Within ωB97M-V without VV10//ωB97X-D3(BJ), gaseous IrOCl3 (name: trichlorooxoiridium) (remark: not checked against measurements) is found to have a mean static electronic polarisability of 12.9 Å3.